First-principles data

Within harmonic transition-state theory on rev-vdW-DF2, the reaction Ti(NH3)CpCl3* → Ti(HCl)(NH2)CpCl2* on N/Ti-terminated TiN(100) (remark: this method missed its lab check on barriers; the path's real top is probably higher; probably too high; only an estimate, as no saddle converged) is found to have a log10 of the reverse rate constant in s⁻¹ at 300 °C of -0.8. SiH3N(CH3)2* dissociation to N(CH3)2* and SiH3* on Si-precovered, Si-terminated NbSi2(10-12) (13.7 added atoms/nm²) (1.53 nm² cell) was studied in harmonic transition-state theory on RPBE//rev-vdW-DF2 (remark: the surface itself rearranges; the layer rearranges into a higher form than its reference, and a lower one may exist; the layer has a lower arrangement that the search missed), where its base-10 logarithm of the per-site reverse rate constant in s⁻¹ at 300 °C and unit coverages equals -1.8. Within harmonic transition-state theory on RPBE//rev-vdW-DF2, the reaction Mo((CH3)3CN)2(N(CH3)2)2* → Mo((CH3)3CN)2(CH3NCH2)(N(CH3)2)* + H* on Si-terminated Mo5Si3(110) is found to have a base-10 logarithm of the per-site reverse rate constant in s⁻¹ at 300 °C and unit coverages of 3.3 and a base-10 logarithm of the reactive sticking coefficient at 300 °C of -34.2. the reaction Ru(acac)2(CO)2* → Ru(acac)(CO)2* + acac* on Ru(0001) (acac: acetylacetonate) was studied in harmonic transition-state theory on RPBE//rev-vdW-DF2 (remark: a ligand is bound by another atom than usual; DFT didn't follow the whole path), where its base-10 logarithm of the per-site reverse rate constant in s⁻¹ at 300 °C and unit coverages equals -0.3. Within harmonic transition-state theory on optB88-vdW//rev-vdW-DF2, the reaction Al(C2H5)(EtCp)* → Al(C2H5)* + (EtCp)* on Al-terminated NiAl(100) (remark: the same calculation in rev-vdW-DF2 missed its lab check on barriers; no saddle, as the path falls straight to the products) is found to have a base-10 logarithm of the per-site reverse rate constant in s⁻¹ at 300 °C and unit coverages of 0.6. the reaction NH2* + O* → NH* + OH* on Si/Ti-terminated Ti5Si3(0001) was studied in harmonic transition-state theory on RPBE//rev-vdW-DF2 (remark: the program warned about an electronic state; a much lower path may exist), where its base-10 logarithm of the per-site reverse rate constant in s⁻¹ at 300 °C and unit coverages equals -3.5. the reaction Rh(C2H4)(Cp)* → Rh(C2H4)* + (Cp)* on Rh(100) was studied in harmonic transition-state theory on r²SCAN+rVV10//rev-vdW-DF2 (remark: the same calculation in rev-vdW-DF2 missed its lab check on barriers; the barrier may be far too high, as the path may not begin at the reactant's lowest pose), where its base-10 logarithm of the per-site reverse rate constant in s⁻¹ at 300 °C and unit coverages equals 3.7. Within harmonic transition-state theory on optB88-vdW//rev-vdW-DF2, CoCl2* dissociation to CoCl* and Cl* on the Al/Co-terminated CoAl(110) surface at a preadsorbed Al coverage of 14.3 nm⁻² (0.91 nm² cell) (remark: the same calculation in rev-vdW-DF2 missed its lab check on clean surfaces' barriers; the surface itself rearranges; an adsorbed state may be short-lived) is found to have a base-10 logarithm of the per-site reverse rate constant in s⁻¹ at 300 °C and unit coverages of 9.2. Within harmonic transition-state theory on optB88-vdW//rev-vdW-DF2, the reaction AlH(CH3)2* → AlH(CH3)* + CH3* on Al-terminated γ-TiAl(110) precovered with 17.5 Al per nm² (1.37 nm² cell) (remark: the same calculation in rev-vdW-DF2 missed its lab check on clean surfaces' barriers; the barrier may be far too high, as the top wasn't joined to the reactant; no saddle, as the path falls straight to the products) is found to have a base-10 logarithm of the per-site reverse rate constant in s⁻¹ at 300 °C and unit coverages of 8.5 and a base-10 logarithm of the reactive sticking coefficient at 300 °C of 0.0. the dissociation of adsorbed HCHO to adsorbed HCO and H on Ir(111) with 3.1 preadsorbed acetylacetonate ligands per nm² (1.61 nm² cell, acac: acetylacetonate) was studied in harmonic transition-state theory on optB88-vdW//rev-vdW-DF2 (remark: the same calculation in rev-vdW-DF2 missed its lab check on clean surfaces' barriers; the layer rearranges into a lower form than its reference; the layer has a lower arrangement that the search missed; the layer rearranges into a higher form than its reference, and a lower one may exist; the search may have missed a lower arrangement of the layer; the saddle is mainly another motion than the bond's breaking), where its base-10 logarithm of the per-site reverse rate constant in s⁻¹ at 300 °C and unit coverages equals 7.7. the reaction Si2H6* → 2 SiH3* on Co/Si-terminated CoSi(100) precovered with 1.9 (Cp) per nm² (1.56 nm² cell) was studied in harmonic transition-state theory on optB88-vdW//rev-vdW-DF2 (remark: the same calculation in rev-vdW-DF2 missed its lab check on clean surfaces' barriers), where its base-10 logarithm of the per-site reverse rate constant in s⁻¹ at 300 °C and unit coverages equals 6.1 and its base-10 logarithm of the reaction probability per incident gas molecule at 300 °C, if not blocked by the layer equals 0.0. hydrogen transfer from cyclo[C(CH3)CH2CH2CH2CH]* to the Al-terminated D0_23-ZrAl3(110) surface, giving cyclo[C(CH3)CH2CH2CHCH]* + H* was studied in harmonic transition-state theory on RPBE//rev-vdW-DF2, where its base-10 logarithm of the per-site reverse rate constant in s⁻¹ at 300 °C and unit coverages equals 2.9 and its base-10 logarithm of the reactive sticking coefficient at 300 °C equals -15.3. Within harmonic transition-state theory on r²SCAN+rVV10//rev-vdW-DF2, CH3CCCCH2* → CH3CC* + CH2C* on AlCl-precovered (4.9 nm⁻²) Al/Rh-terminated RhAl(110) (1.01 nm² cell) (remark: the same calculation in rev-vdW-DF2 missed its lab check on clean surfaces' barriers) is found to have a base-10 logarithm of the per-site reverse rate constant in s⁻¹ at 300 °C and unit coverages of 2.1. Within harmonic transition-state theory on RPBE//rev-vdW-DF2, the reaction SiBr2I2* → SiBr2I* + I* on Si-terminated ZrSi2(021) (axes c < a < b) is found to have a base-10 logarithm of the per-site reverse rate constant in s⁻¹ at 300 °C and unit coverages of 1.6 and a base-10 logarithm of the reactive sticking coefficient at 300 °C of -6.7. Within harmonic transition-state theory on r²SCAN+rVV10//rev-vdW-DF2, the surface step Mo(CO)5* → Mo(CO)4* + CO* on molybdenum/silicon-terminated tetragonal MoSi2(110) (remark: the same calculation in rev-vdW-DF2 missed its lab check on barriers; a ligand is bound by another atom than usual; the barrier may be far too high, as the path may not begin at the reactant's lowest pose; no saddle, as the path falls straight to the products) is found to have a base-10 logarithm of the per-site reverse rate constant in s⁻¹ at 300 °C and unit coverages of 0.1. Within harmonic transition-state theory on rev-vdW-DF2, the reaction H2* → 2 H* on Si-terminated tetragonal WSi2(112) precovered with 9.6 Cl per nm² (1.24 nm² cell) (remark: this method missed its lab check on clean surfaces' barriers; the surface itself rearranges; the layer rearranges into a lower form than its reference; the barrier may be far too high, as the path may not begin at the reactant's lowest pose; the saddle has no imaginary mode on a rigid slab; counts from the reactant's rearranged layer; the search may have missed a lower arrangement of the layer; may include a further rebuilding of the surface; DFT didn't follow the whole path) is found to have a base-10 logarithm of the per-site reverse rate constant in s⁻¹ at 300 °C and unit coverages of 6.6. the dissociation of adsorbed SiH3Cl into adsorbed SiH2Cl and adsorbed H on the Si-terminated (011) surface of IrSi (b < a < c setting) precovered with 8.9 Cl per nm² (1.57 nm² cell) was studied in harmonic transition-state theory on RPBE//rev-vdW-DF2 (remark: the layer rearranges into a higher form than its reference, and a lower one may exist; the saddle has no imaginary mode on a rigid slab; DFT didn't follow the whole path), where its base-10 logarithm of the per-site reverse rate constant in s⁻¹ at 300 °C and unit coverages equals 0.1. Within harmonic transition-state theory on RPBE//rev-vdW-DF2, SiH2Cl2* → SiHCl2* + H* on Si-terminated PtSi(011) (b < a < c) with 15.8 Si nm⁻² preadsorbed (1.58 nm² cell) (remark: the surface itself rearranges; the layer rearranges into a higher form than its reference, and a lower one may exist; the layer rearranges into a lower form than its reference; an adsorbed state may be short-lived; the search may have missed a lower arrangement of the layer) is found to have a base-10 logarithm of the per-site reverse rate constant in s⁻¹ at 300 °C and unit coverages of -2.6. Within harmonic transition-state theory on rev-vdW-DF2, the reaction MoH2(NH3)Cp2* → MoH2Cp2* + NH3* on Mo/N-terminated β-Mo2N(001) (remark: this method missed its lab check on barriers; an adsorbate's ring lies on the surface, and has nearly left its metal; the program warned about an electronic state; the barrier may be far too high, as the path may not begin at the reactant's lowest pose) is found to have a base-10 logarithm of the per-site reverse rate constant in s⁻¹ at 300 °C and unit coverages of -3.3. Within harmonic transition-state theory on optB88-vdW//rev-vdW-DF2, the reaction Ru(C2H5)Cl(CO)3* → RuCl(CO)3* + C2H5* on Al/Ru-terminated RuAl(110) (remark: the same calculation in rev-vdW-DF2 missed its lab check on barriers) is found to have a base-10 logarithm of the per-site reverse rate constant in s⁻¹ at 300 °C and unit coverages of -1.2. Within harmonic transition-state theory on r²SCAN+rVV10//rev-vdW-DF2, H2(ads) → 2 H(ads) on Al/Ir-terminated IrAl(110), Cl precoverage 8.8 nm⁻² (1.02 nm² cell) (remark: the same calculation in rev-vdW-DF2 missed its lab check on clean surfaces' barriers; the surface itself rearranges; the barrier may be too low, as DFT didn't follow the whole path) is found to have a base-10 logarithm of the per-site reverse rate constant in s⁻¹ at 300 °C and unit coverages of -3.4. the dissociation of adsorbed H2O to adsorbed OH and H on Mo(110) with 2.3 preadsorbed acetylacetonate ligands per nm² (1.75 nm² cell, acac: acetylacetonate) was studied in harmonic transition-state theory on r²SCAN+rVV10//rev-vdW-DF2 (remark: the same calculation in rev-vdW-DF2 missed its lab check on clean surfaces' barriers; the layer rearranges into a lower form than its reference; the layer has a lower arrangement that the search missed; the barrier may be too high, as the path starts above the reactants' lowest state), where its base-10 logarithm of the per-site reverse rate constant in s⁻¹ at 300 °C and unit coverages equals -2.7. Within harmonic transition-state theory on rev-vdW-DF2, the reaction Sc(cyclo[CCHCHCHCH])(Me-amd)(Cp)* → Sc(Me-amd)(Cp)* + cyclo[CCHCHCHCH]* on Sc/Si-terminated ScSi(010) (axes c < a < b) (Me-amd: N,N'-dimethylacetamidinate) (remark: this method missed its lab check on barriers; the saddle is mainly another motion than the bond's breaking) is found to have a base-10 logarithm of the per-site reverse rate constant in s⁻¹ at 300 °C and unit coverages of 9.2. the reaction Hf(NH3)Cp2Cl2* → Hf(NH2)Cp2Cl2* + H* on Hf/N-terminated HfN(100) was studied in harmonic transition-state theory on optB88-vdW//rev-vdW-DF2 (remark: the same calculation in rev-vdW-DF2 missed its lab check on barriers; an adsorbate's ring lies on the surface, and has nearly left its metal; the barrier may be far too high, as the path may not begin at the reactant's lowest pose; only an estimate, as no saddle converged), where its base-10 logarithm of the per-site reverse rate constant in s⁻¹ at 300 °C and unit coverages equals -12.8.